Computed values

hybrid DFT (HSE06) run on trigonal ScTlGeBr6 [P312, no. 149] finished: heat of formation = -1.33 eV atom⁻¹
TASK run on monoclinic Cs2CdAsH [P21/m, no. 11] (remark: doubtful) finished: harmonic average of the effective mass of holes over crystal directions = 2.973 m₀
OFR2 run on rhombohedral Hf3N [R-3c, no. 167], Ti incorporated on the Hf sublattice (Ti_Hf), sublattice concentration 1/24 (remark: doubtful: it includes the strain energy of another functional's geometry) finished: energy of substitution = 0.16 eV
PET-OMat-S+D3(BJ) (machine-learned potential) run on monoclinic Ti2Sn3S4Se6 [Cm, no. 8] finished: cell volume per atom = 22.7 Å³ per atom
SOGGA run on Y2Cu6Al [P-3m1], (11-20) surface, 10.7 Å film finished: electron work function = 4.16 eV
hybrid DFT (HSE06) run on CoPd [P-6m2], (11-20) surface, 4.0 Å film (remark: doubtful: the cells may be in different spin or electronic states, so their differences needn't come from the stated change) finished: electronic density of states near the Fermi level (within about 0.2 eV) = 0.161 states/eV per atom, spin polarization P close to the Fermi level = 4.18 %
hybrid DFT (HSE06) run on orthorhombic Sn2CN2O [Pccn, no. 56], P incorporated on the N sublattice (P_N), sublattice concentration 1/16 finished: calculated largest spacing between adjacent energy levels near the Fermi level = 1.739 eV, calculated energy separation between the highest filled and lowest empty states = 1.739 eV
AM05 run on hexagonal ScAuSn [P63mc, no. 186], (10-10) surface plane, t_film = 3.9 Å finished: electronic density of states near the Fermi level (within about 0.2 eV) = 1.062 states/eV per atom
DFT-PBEsol run on MgScZr2, (110) film, about 9 Å thick, with Li for the outermost Mg finished: electronic density of states near the Fermi level (within about 0.2 eV) = 1.470 states/eV per atom
DFT-PBEsol run on monoclinic VAu [P21/m, no. 11] finished: electronic density of states near the Fermi level (within about 0.2 eV) = 0.807 states/eV per atom, Fermi velocity averaged over the Fermi surface = 3.109 10⁵ m/s
PET-OMat-S (machine-learned potential) run on orthorhombic HfGeSiN4 [I212121, no. 24], Al incorporated on the Si sublattice (Al_Si), sublattice concentration 1/4 finished: energy of substitution = 0.91 eV
WC run on orthorhombic LaYCo2 [Amm2, no. 38], (010) surface plane, t_film = 8.0 Å finished: calculated bandgap energy = 0.00 eV
HSE03 run on orthorhombic TlGaO2 [Ima2, no. 46], Mg incorporated on the Tl sublattice (Mg_Tl), sublattice concentration 1/8 finished: calculated largest spacing between adjacent energy levels near the Fermi level = 1.857 eV, calculated energy separation between the highest filled and lowest empty states = 0.494 eV, total magnetization of the cell = 1 μB, maximum site-projected spin moment = 0.092 μB
hybrid DFT (HSE06) run on CmPd3, film with its surfaces parallel to the (111) planes, ~7 Å thick, outermost Cm replaced by Zr finished: calculated bandgap energy = 0.00 eV
r²SCAN+rVV10 run on MnSeF [P3m1] finished: cell volume per atom = 17.4 Å³ per atom
DFT (LDA) run on monoclinic Be8PO7 [Cm, no. 8], large pair separation finished: total magnetization of the cell = 0.000 μB, maximum site-projected spin moment = 0.000 μB
DFT (r2SCAN) run on cubic Pt3Au [Pm-3m, no. 221], Cu incorporated on the Au sublattice (Cu_Au), sublattice concentration 1/8 finished: energy of substitution = -0.70 eV
PET-OMAD-S (machine-learned potential) run on orthorhombic Zr8N8TeSe3 [Imm2, no. 44] finished: heat of formation = -1.72 eV atom⁻¹
DFT (LDA) run on monoclinic strontium dialuminate [C2/c, no. 15], Zr incorporated on the Al sublattice (Zr_Al) (site 1 of 2), sublattice concentration 1/8 finished: total magnetization of the cell = 0.945 μB
PBEsol+DMFT run on CuF3 [P6322] finished: largest paramagnetic-state d-shell local moment at long times = 1.789 μB, largest unscreened (instantaneous) d-shell local moment = 1.838 μB
hybrid DFT (HSE06) run on Hf2CrN3 [Immm], (001) surface, 13.8 Å film finished: electronic density of states near the Fermi level (within about 0.2 eV) = 0.186 states/eV per atom, spin polarization P close to the Fermi level = 19.32 %, maximum site-projected spin moment = 2.898 μB
DFT (r2SCAN) run on orthorhombic cadmium telluride [Pbca, no. 61], (010) surface plane, t_film = 18.4 Å finished: ionization potential = 5.59 eV; vs measured: CdTe (F-43m): ionisation energy = 5.78 eV
vdW-DF3-opt2 run on trigonal Zr2Pd4ZnAl [P-3m1, no. 164] (remark: doubtful: it includes the strain energy of another functional's geometry) finished: heat of formation = -0.74 eV atom⁻¹
DFT (r2SCAN) run on monoclinic Sr2Pd2In3 [C2/m, no. 12], (001) surface plane, t_film = 20.9 Å finished: electron work function = 3.68 eV